Simulation summary

magnesium aluminum oxide (MgAl2O4) (No. 227), spinel-type structure, tensile loading in the [100] direction, remaining stresses relaxed to zero
functional: DFT-r2SCAN
lateral strain in the [010] direction at 1% elongation: -0.4 %
lateral strain in the [010] direction at 2.5% elongation: -0.9 %
lateral strain in the [010] direction at 5% elongation: -1.7 %
lateral strain in the [010] direction at 7.5% elongation: -2.4 %
lateral strain in the [010] direction at 10% elongation: -3.0 %
lateral strain in the [010] direction at 12.5% elongation: -3.6 %